{"formula": "YCoGe", "sg": "P4/nmm, No. 129", "case": "spin-restricted", "xc": "r2SCAN meta-GGA", "ΔEf [eV per atom]": -0.6}
{"formula": "TiTa2N4", "sg": "Cmcm", "xc": "r2SCAN meta-GGA", "remark": "the magnetic order is undecided", "net spin moment [μ_B/atom]": 0.0}